First-principles data

r2SCAN run on Zr₃RhPd₂Al₃ (P6̄2m) finished: Zr 4d PDOS at E_F (states/eV/Zr atom) = 0.90, Rh 4d PDOS at E_F (states/eV/Rh atom) = 0.30, Pd 4d PDOS at E_F (states/eV/Pd atom) = 0.19, Al 3p PDOS at E_F (states/eV/Al atom) = 0.38
r2SCAN run on Y₂InGe₂ (P4/mbm) finished: mean atoms-in-molecules (AIM) charge on Y = 1.59 e, mean atoms-in-molecules (AIM) charge on In = -0.41 e, mean atoms-in-molecules (AIM) charge on Ge = -1.38 e